DFT results

ωB97M-V/SMD//B3LYP-D4 predicts that the intermediate in the aqueous cleavage of the Si-F bond of Si(OH)3-F by acid hydrolysis with H3O⁺ (4 further explicit waters, etchant at 1 mol/L, associative path; at this point: adduct) has a Si-F WBO (bond to leaving group) of 0.52, a net atomic charge of the silicon centre from intrinsic atomic orbitals of 1.94 e and a leaving-fluorine IAO charge of -0.64 e.